- IrCoSi2 (P21), -0.5% biaxial strain in the (001) plane: DFT-PBEsol longest distance from Co to its first shell of neighbours 2.851 Å, strain normal to the (001) plane 0.649 %
- Co-Fe compound CoFe (Amm2, no. 38), +1.2% (100) biaxial strain: DFT-PBEsol longest distance from Co to its first shell of neighbours 2.465 Å, strain normal to the (100) plane -0.894 %
- Ti-Nb-Co-Cu compound Ti<sub>2</sub>NbCo<sub>8</sub>Cu (Pmm2, no. 25), -1% (001) biaxial strain: DFT-r2SCAN longest distance from Co to its first shell of neighbours 2.761 Å, strain normal to the (001) plane 0.985 %
- Co-Pt-Pd-Mn compound CoPtPdMn (Pmmm, no. 47), -1.6% strain applied along the [010] axis: DFT-PBE longest distance from Co to its first shell of neighbours 2.712 Å, mean transverse strain 0.606 %